Simulation summary

According to DFT-LDA, Bi substituting for Se (site 3 of 5) in W₄Se₅S₃ (space group Cm, #8) (1 of 10 replaced) (remark: doubtful: the moment doesn't fit the electron count, so bands are partly filled on this k-mesh) has a net magnetic moment of the simulation cell (spin only) of 0.710 μ_B and a maximum local spin moment of 0.096 μ_B. According to GGA-PBE, O substituting for N (next to 6 Al) in ScAl₃N₄ (space group Pm3̄m, #221) (doped with 25% oxygen) (remark: doubtful) has a net magnetic moment of the simulation cell (spin only) of 0.114 μ_B and a maximum local spin moment of 0.025 μ_B. At the GGA-PBE level, a neutral Cd vacancy (site 2 of 6) in Cd6SSe5 (space group Cm) (24-atom cell) (remark: doubtful: the moment doesn't fit the electron count, so bands are partly filled on this k-mesh) shows a net magnetic moment of the simulation cell (spin only) of 1.398 μ_B and a maximum local spin moment of 0.209 μ_B. According to GGA-PBEsol, Ga substituting for Zn (site 4 of 5) in MgZn₅S₆ (space group P3m1, #156) (doped with 6.67% gallium) (remark: doubtful: the moment doesn't fit the electron count, so bands are partly filled on this k-mesh) has a net magnetic moment of the simulation cell (spin only) of 0.875 μ_B and a maximum local spin moment of 0.185 μ_B. According to PBE+D3(BJ), Te substituting for I in CdHgBr₂I₂ (space group P4̄m2, #115) (1 of 8 replaced) has a net magnetic moment of the simulation cell (spin only) of 1.001 μ_B and a maximum local spin moment of 0.426 μ_B. At the GGA-PBEsol level, Se substituting for I (3-fold site) in PbCl2-type BaI₂ (doped with 12.5% selenium) shows a net magnetic moment of the simulation cell (spin only) of 1 μ_B and a maximum local spin moment of 0.569 μ_B. According to GGA-PBEsol, vanadium substituting for Ti (site 1 of 2) in HfZrTi₂O₈ (space group Cm, #8) (1 of 6 replaced) has a net magnetic moment of the simulation cell (spin only) of 1 μ_B and a maximum local spin moment of 0.699 μ_B. At the r²SCAN level, Si substituting for As in InAlAsP (space group P3m1, #156) (1 of 9 replaced) (remark: doubtful) shows a net magnetic moment of the simulation cell (spin only) of 0.243 μ_B and a maximum local spin moment of 0.023 μ_B. According to GGA-PBEsol, neutral antisite Li on the Ti sublattice in Li₅TiP₃ (space group P1̄, #2) (36-atom supercell) (remark: doubtful) has a net magnetic moment of the simulation cell (spin only) of 0.080 μ_B and a maximum local spin moment of 0.032 μ_B. According to GGA-PBEsol, a neutral N vacancy (site 1 of 2) in Li16Nb2N8O (space group R-3) (27-atom cell) (remark: doubtful) has a net magnetic moment of the simulation cell (spin only) of 0.927 μ_B. According to GGA-PBEsol, a neutral Ga vacancy defect in AlGaN₂ (space group P4̄m2, #115) (32-atom supercell) (remark: doubtful: the cell, or its vacuum, may be too small for this result) has a net magnetic moment of the simulation cell (spin only) of 1 μ_B and a maximum local spin moment of 0.334 μ_B. At the DFT-LDA level, Zn substituting for Al (4-fold site) in Al4GeO8 (space group C2/m) (25% Zn) (remark: doubtful: the moment doesn't fit the electron count, so bands are partly filled on this k-mesh) shows a net magnetic moment of the simulation cell (spin only) of 0.572 μ_B and a maximum local spin moment of 0.243 μ_B. At the GGA-PBEsol level, a neutral Cr vacancy defect in CrFeO₃ (space group R32, #155) (40-atom supercell) shows a net magnetic moment of the simulation cell (spin only) of 0.002 μ_B and a maximum local spin moment of 3.559 μ_B. At the GGA-PBEsol level, a neutral N vacancy defect (next to 3 Si and 1 Zn) in ZnSiN₂ (space group R3m, #160) (biaxially strained by -1.2% in the (0001) plane (ordered-cell indices), supercell of 28 atoms) shows a net magnetic moment of the simulation cell (spin only) of 0.999 μ_B and a maximum local spin moment of 0.085 μ_B. At the r²SCAN+rVV10 level, Nb substituting for Zr in ZrTiS₄ (space group P3̄m1, #164) (1 of 4 replaced) (remark: doubtful) shows a net magnetic moment of the simulation cell (spin only) of 0.125 μ_B and a maximum local spin moment of 0.050 μ_B. At the r²SCAN+rVV10 level, a substitutional B impurity (site 1 of 2) in graphite (C) (space group P6₃/mmc, #194) (+3% (0001) epitaxial strain, dopant fraction 1/48) (remark: doubtful) shows a net magnetic moment of the simulation cell (spin only) of 0.259 μ_B and a maximum local spin moment of 0.014 μ_B. According to GGA-PBEsol, Pb substituting for Li in KLiTe (space group P4/nmm, #129) (+1.5% (001) epitaxial strain, dopant fraction 1/8) (remark: doubtful: the moment doesn't fit the electron count, so bands are partly filled on this k-mesh) has a net magnetic moment of the simulation cell (spin only) of 0.776 μ_B and a maximum local spin moment of 0.153 μ_B. At the GGA-PBE level, a neutral Sc vacancy defect in ScInN₂ (space group P4/mmm, #123) (32-atom supercell) (remark: doubtful: the moment doesn't fit the electron count, so bands are partly filled on this k-mesh) shows a net magnetic moment of the simulation cell (spin only) of 2.179 μ_B and a maximum local spin moment of 0.204 μ_B. According to DFT-LDA, Fe substituting for Mo in 2H-MoS₂ (space group P6₃/mmc, #194) (1 of 8 replaced) has a net magnetic moment of the simulation cell (spin only) of 2 μ_B and a maximum local spin moment of 1.799 μ_B. At the GGA-PBEsol level, a neutral Si vacancy defect (site 3 of 13) in GeSi₁₃ (space group R3m, #160) (42-atom supercell) (remark: doubtful) shows a net magnetic moment of the simulation cell (spin only) of 0.113 μ_B and a maximum local spin moment of 0.013 μ_B. At the DFT-LDA level, neutral antisite Bi on the Te sublattice (site 4 of 4) in a sheet of Bi₂InSbS₂Te₄ (20-atom supercell) (remark: doubtful) shows a net magnetic moment of the simulation cell (spin only) of 0.003 μ_B and a maximum local spin moment of 0.000 μ_B. According to r²SCAN+D3(BJ)-ATM, Zn substituting for Al (site 1 of 2) in Al₂TaNbO₈ (space group Cm, #8) (1 of 6 replaced) has a net magnetic moment of the simulation cell (spin only) of 1 μ_B and a maximum local spin moment of 0.299 μ_B. According to GGA-PBEsol, neutral antisite In on the As sublattice (site 3 of 3) in In₅P₂As₃ (space group Cm, #8) (30-atom supercell) (remark: doubtful: the moment doesn't fit the electron count, so bands are partly filled on this k-mesh) has a net magnetic moment of the simulation cell (spin only) of 0.533 μ_B and a maximum local spin moment of 0.079 μ_B. According to r²SCAN, Zn substituting for Ga (site 2 of 2) in InGa₂Al₃N₆ (space group Cm, #8) (1 of 6 replaced) (remark: doubtful: the moment doesn't fit the electron count, so bands are partly filled on this k-mesh) has a net magnetic moment of the simulation cell (spin only) of 0.778 μ_B and a maximum local spin moment of 0.154 μ_B. According to GGA-PBEsol, Ca substituting for Gd (site 2 of 2) in C-type Gd₂O₃ (1 of 16 replaced) has a net magnetic moment of the simulation cell (spin only) of 104 μ_B and a maximum local spin moment of 6.761 μ_B. At the r²SCAN level, neutral antisite Mn on the Nb sublattice in TaNbMn₄ (space group F4̄3m, #216) (24-atom supercell) (remark: doubtful) shows a net magnetic moment of the simulation cell (spin only) of 24.09 μ_B. According to DFT-LDA, Pb substituting for Al (site 2 of 4) in InAl₂N₃ (space group P3m1, #156) (doped with 25% lead) (remark: doubtful) has a net magnetic moment of the simulation cell (spin only) of 0.001 μ_B and a maximum local spin moment of 0.000 μ_B. At the PBE+D2 level, a neutral Si vacancy defect in willemite-II Si₃N₄ (28-atom supercell) shows a net magnetic moment of the simulation cell (spin only) of 4 μ_B and a maximum local spin moment of 0.427 μ_B. At the PBE+D3(BJ) level, neutral antisite In on the S sublattice in InGa₃Se₃S (space group P3m1, #156) (32-atom supercell) (remark: doubtful: the moment doesn't fit the electron count, so bands are partly filled on this k-mesh) shows a net magnetic moment of the simulation cell (spin only) of 0.556 μ_B and a maximum local spin moment of 0.089 μ_B. At the rev-vdW-DF2 level, Ti substituting for Sb (next to 3 Se and 3 Te) in Sb₂SeTe₂ (space group R3m, #160) (1 of 14 replaced) shows a net magnetic moment of the simulation cell (spin only) of 0.926 μ_B and a maximum local spin moment of 0.535 μ_B. According to r²SCAN+D3(BJ)-ATM, a neutral Ca vacancy defect in CaSO₄ (space group Pmn2₁, #31) (24-atom supercell) has a net magnetic moment of the simulation cell (spin only) of 2 μ_B and a maximum local spin moment of 0.279 μ_B. According to PBE+D3, Bi substituting for S in HgS (space group P3₂21, #154) (1 of 12 replaced) has a net magnetic moment of the simulation cell (spin only) of 1 μ_B and a maximum local spin moment of 0.236 μ_B.